When a gallium dopant on a silicon site (Ga_Si) (site 2 of 5) in Ge3 Si5 (space group R3m, rhombohedral) (1 of 20 replaced) is calculated with SevenNet-l3i5 (machine-learned potential), the energy of substitution is 0.13 eV. When a zinc dopant on an aluminum site (Zn_Al) (site 2 of 2) in Al2 As3 In1 (space group P3m1, trigonal) (1 of 8 replaced) is calculated with PBE+D4 (remark: doubtful: it includes the strain energy of another functional's geometry), the energy of substitution is 0.97 eV. We ran MACE-MPA-0 (machine-learned potential) on a carbon dopant on a nitrogen site (C_N) (next to 3 Al and 1 Sc) in Al2 Ga1 N4 Sc1 (space group Pm, monoclinic) (biaxial ε∥ = +3% in (010) ∥ {11-20}_hex of the parent lattice, 1 of every 16) and found that its energy of substitution is 3.05 eV. We ran SevenNet-l3i5 (machine-learned potential) on a gallium dopant on an aluminum site (Ga_Al) in Al1 Cu1 Te2 (space group I-42d, tetragonal) (1 of 8 replaced) and found that its energy of substitution is 0.29 eV. When a bismuth dopant on a tin site (Bi_Sn) in zinc-blende SnC (1 of 16 replaced) is calculated with r²SCAN, the energy of substitution is 2.60 eV. We ran PBEsol on P substituting for Si (site 4 of 5) in Sn3Si5 (space group R3m) (under +1.6% of biaxial strain in the (0001) plane, 1 in 20) (remark: doubtful: it includes the strain energy of another functional's geometry) and found that its energy of substitution is 0.26 eV. We ran PBEsol on In substituting for Sn in Cu2ZnSnS4 (space group I-42m) (1 in 4) and found that its energy of substitution is -0.31 eV. When a titanium dopant on a hafnium site (Ti_Hf) in Al4 Ba1 Hf1 (space group F-43m, cubic) (1 of 4 replaced) is calculated with r²SCAN (remark: doubtful: it includes the strain energy of another functional's geometry), the energy of substitution is 0.38 eV. When a gallium dopant on a silicon site (Ga_Si) (next to 1 Ge and 3 Sn) in Ge1 Si1 Sn2 (space group P3m1, trigonal) (1 of 8 replaced) is calculated with PBEsol (remark: doubtful), the energy of substitution is -0.30 eV. We ran PBE on a tin dopant on an indium site (Sn_In) (site 3 of 3) in Ga2 In5 P7 (space group Cm, monoclinic) (1 of 10 replaced) and found that its energy of substitution is 1.06 eV. When a lead dopant on a molybdenum site (Pb_Mo) (site 1 of 2) in Mo2 Nb1 P4 Ta1 (space group Amm2, orthorhombic) (1 of 6 replaced) is calculated with PBE (remark: doubtful: it relaxed to a cell whose proportions differ from the given one's by over 8%), the energy of substitution is 5.01 eV. We ran PBE on a silicon dopant on a gallium site (Si_Ga) in Al2 Ga1 In1 O6 (space group R3, rhombohedral) (1 of 4 replaced) and found that its energy of substitution is 0.12 eV. When a phosphorus dopant on a silicon site (P_Si) (next to 4 Si) in Si7 Sn1 (space group P-43m, cubic) (1 of 28 replaced) is calculated with r²SCAN+rVV10+SOC (remark: doubtful: it includes the strain energy of another functional's geometry), the energy of substitution is 0.42 eV. When a zinc dopant on an aluminum site (Zn_Al) in Al1 As3 Ga1 In2 Sb1 (space group Pm, monoclinic) (1 of 4 replaced) is calculated with PET-OMat-S+D3(BJ) (machine-learned potential), the energy of substitution is 0.45 eV. When H substituting for O (site 2 of 3) in MoO3-II (space group P21/m) (1 in 24) is calculated with r²SCAN+rVV10, the energy of substitution is 3.69 eV. When a copper dopant on a zinc site (Cu_Zn) in zinc-blende ZnSe (1 of 16 replaced) is calculated with LDA (remark: doubtful: it includes the strain energy of another functional's geometry), the energy of substitution is 1.47 eV. When Co substituting for Pt in PtAs2 (space group Pa-3) (1 in 8) is calculated with LAK (remark: doubtful: it includes the strain energy of another functional's geometry), the energy of substitution is 1.71 eV. We ran PET-OMat-S (machine-learned potential) on a titanium dopant on a scandium site (Ti_Sc) in Ir7 Sc4 Si6 (space group Im-3m, cubic) (1 of 8 replaced) and found that its energy of substitution is 0.75 eV. When As substituting for S (site 3 of 4) in Zn3Al2S6 (space group R3) (1 in 18) is calculated with MACE-MPA-0 (machine-learned potential), the energy of substitution is 2.06 eV. When a niobium dopant on a platinum site (Nb_Pt) in 1T-PtSe2 (space group P-3m1, trigonal) (1 of 9 replaced) is calculated with PET-OMat-S (machine-learned potential) (remark: doubtful: it includes the strain energy of another functional's geometry), the energy of substitution is -0.10 eV. When a gallium dopant on an aluminum site (Ga_Al) (site 3 of 5) in Al10 Mo1 W1 (space group P312, trigonal) (1 of 30 replaced) is calculated with MACE-MPA-0 (machine-learned potential), the energy of substitution is 0.23 eV. When W substituting for Mo in 2H-MoS2 (space group P63/mmc) (under +1.5% of biaxial strain in the (0001) plane, 1 in 8) is calculated with PBE+rVV10L (remark: doubtful: it includes the strain energy of another functional's geometry), the energy of substitution is 0.19 eV. We ran PBEsol on a chlorine dopant on an oxygen site (Cl_O) (next to 1 Nb and 2 Ta) in Nb1 O5 Ta1 (space group Pmc21, orthorhombic) (1 of 20 replaced) and found that its energy of substitution is 2.87 eV. When a boron dopant on a silicon site (B_Si) (next to 4 Si) in Ge1 Si3 (space group P-4m2, tetragonal) (1 of 24 replaced) is calculated with PET-OMat-S (machine-learned potential), the energy of substitution is 0.47 eV.